* pristine anatase TiO2(101), ordered monolayer of the carboxylic acid C3H6O2 (R-COOH → RCOO* + H*, R = ethyl, H* on a surface anion): BEEF-vdW on rev-vdW-DF2 geometries (remark: this kind of calculation missed its lab check; at one density or more, protons moved, so the layer isn't quite the equation's product) most favourable monolayer density in terms of energy per molecule (of 2.58, 3.45 and 5.17) 3.45 molecules/nm²
* bare Co(0001) substrate, ordered monolayer of the thiol C12H23F3S (R-SH → RS* + ½ H2, R = 12,12,12-trifluorododecyl): r2SCAN+rVV10 on rev-vdW-DF2 geometries (remark: this kind of calculation missed its lab check) most favourable monolayer density in terms of energy per molecule (of 3.17, 3.81 and 4.76) 3.17 molecules/nm²
* bare (111) surface of Cu2O, ordered monolayer of the phosphonic acid C6H2F5O3P (R-PO(OH)2 → RPO3H* + H*, R = pentafluorophenyl, H* on a surface anion): BEEF-vdW on rev-vdW-DF2 geometries (remark: this kind of calculation missed its lab check; a non-stoichiometric surface may be more stable; at one density or more, includes a rearrangement of the surface; at one density or more, a proton has passed between the heads, so the equation gives their average form) grafting density that minimizes the energy per molecule (candidates 2.15 and 3.23) 3.23 molecules/nm²
* hydroxylated (0001) surface of α-quartz SiO2 (geminal silanols, 9.7 OH/nm²), ordered monolayer of the aminosilane C16H21NSi (O-H* + R-SiMe2(NMe2) → O-SiMe2R* + HNMe2, R = biphenyl-4-yl): r2SCAN+rVV10 on rev-vdW-DF2 geometries (remark: this kind of calculation missed its lab check; at one density or more, includes a rearrangement of the surface) most favourable monolayer density in terms of energy per molecule (of 1.95, 2.44 and 3.25) 1.95 molecules/nm²
* bare Cu(100), ordered monolayer of the amine C8H19N (R-NH2 → RNH2*, R = octyl): rev-vdW-DF2 (remark: this kind of calculation missed its lab check; at one density or more, not every molecule is bonded to the surface) most favourable monolayer density in terms of energy per molecule (of 3.94, 4.51 and 5.26) 3.94 molecules/nm²
* bare monoclinic HfO2(001), ordered monolayer of the phosphonic acid C6H7O3P (R-PO(OH)2 → RPO3H* + H*, R = phenyl, H* on a surface anion): r2SCAN+rVV10 on rev-vdW-DF2 geometries (remark: this kind of calculation missed its lab check; at one density or more, includes a rearrangement of the surface; at one density or more, protons moved, so the layer isn't quite the equation's product) grafting density that minimizes the energy per molecule (candidates 2.53 and 3.79) 2.53 molecules/nm²
* bare Mo(110) substrate, ordered monolayer of the carboxylic acid C13H10O2 (R-COOH → RCOO* + ½ H2, R = biphenyl-4-yl): BEEF-vdW on rev-vdW-DF2 geometries (remark: this kind of calculation missed its lab check; at one density or more, a carboxylate has bent over, and binds through its carbon too) most favourable monolayer density in terms of energy per molecule (of 3.58, 4.09 and 4.77) 4.77 molecules/nm²
* bare Ag(111) substrate, ordered monolayer of the carboxylic acid C5H10O2 (R-COOH → RCOO* + ½ H2, R = butyl): rev-vdW-DF2 (remark: this kind of calculation missed its lab check) most favourable monolayer density in terms of energy per molecule (of 3.97, 4.63 and 5.56) 3.97 molecules/nm²
* bare TiN(100), ordered monolayer of the phosphonic acid C2H7O3P (R-PO(OH)2 → RPO3H* + ½ H2, R = ethyl): rev-vdW-DF2 (remark: this kind of calculation missed its lab check) most favourable monolayer density in terms of energy per molecule (of 3.2, 3.74 and 4.48) 3.20 molecules/nm²
* adsorbate-free α-Al2O3(0001), ordered monolayer of the thiol C6H6S (R-SH → RS* + H*, R = phenyl, H* on a surface anion): BEEF-vdW on rev-vdW-DF2 geometries (remark: this kind of calculation missed its lab check) most favourable monolayer density in terms of energy per molecule (of 2.56, 3.41 and 5.11) 2.56 molecules/nm²
* bare Ru(0001), ordered monolayer of the thiol C7H8S (R-SH → RS* + ½ H2, R = benzyl): rev-vdW-DF2 (remark: this kind of calculation missed its lab check) most favourable monolayer density in terms of energy per molecule (of 3.17, 3.97 and 4.54) 3.17 molecules/nm²
* bare W(110) substrate, ordered monolayer of the thiol C6H5F9S (R-SH → RS* + ½ H2, R = 1H,1H,2H,2H-perfluorohexyl): BEEF-vdW on rev-vdW-DF2 geometries (remark: this kind of calculation missed its lab check) most favourable monolayer density in terms of energy per molecule (of 2.36, 2.83 and 3.54) 2.83 molecules/nm²